DFT results

Task: estimate the PBE result for Hf2Zr2CN3 in Cmmm.
Answer: density of states within about 0.4 eV of the Fermi level 0.280 states/eV per atom and energy of mixing from Hf4CN3 and Zr4CN3 in the Cmmm structure -3.303 meV/atom

Q: What does PBE give for a Bi-for-Si substitution in Cr3Si-type trimolybdenum silicide (1 in 8)?
A: The density of states within about 0.4 eV of the Fermi level is 0.521 states/eV per atom.